crystal	system	method	Au–Br distance [Å]
gaseous AuBr⁺	doublet, cation of: gold monobromide	ωB97X-D3(BJ)	2.368